Calculated properties

orthorhombic BiBrCdSe2 (space group Pnma) was studied in r2SCAN+rVV10, where its modulus of rigidity equals 17.4 GPa, its modulus of elasticity equals 45.8 GPa, its negative ratio of transverse to axial strain equals 0.32, its ρ_calc equals 6.86 g/cm3, its bulk modulus of elasticity equals 40.9 GPa and its universal elastic anisotropy (A_U) equals 0.36.
tetragonal MnO6SnZr (space group P4_2nm) was studied in r2SCAN+U, where its m_e* equals 1.10 m_0.